We ran MS-B86bl on Y5Sn3 (space group I4/mcm) and found that its theoretical bandgap energy is 0.0 eV.

We ran vdW-DF2 on Au1 Ba1 Sb1 Te3 (010) (space group P2<sub>1</sub>/m) (t<sub>film</sub> = 8.9 Å) (remark: doubtful: it includes the strain energy of another functional's geometry) and found that its surface energy γ is 0.2 J/m2.

When an ultrathin sheet of Se10 Sn2 Ti1 Zr2 (space group C2/m) (2 ML) is calculated with HSE06+D3, the theoretical bandgap energy is 0.9 eV.

We ran PBEsol on Pd2 Ta3 (space group I4/mmm) and found that its elastic stiffness constant C<sub>33</sub> is 293.4 GPa, its elastic stiffness constant C<sub>44</sub> is 107.6 GPa and its Voigt-Reuss-Hill Poisson ratio ν<sub>VRH</sub> is 0.351.